{"formula": "α-cristobalite SiO2(101) with 4.9 single silanols per nm²", "case": "reaction O-Mn(C5H5)* + N2H4 → O-Mn(NHNH2)* + CpH (co-reactant's ligand exchange; following O-H* + MnCp2 → O-Mn(C5H5)* + CpH; the grafted Mn is bonded to one O and one OH of the surface), 1.63 nm² cell", "xc": "transition-state theory on HSE06-D3(BJ)//r²SCAN+rVV10", "remark": "r2SCAN+rVV10 missed its lab check on barriers; the products lie above the transition state; the reference surface isn't in its lowest form", "log10(k/s⁻¹) from the adsorbed state at 400 °C": 5.1}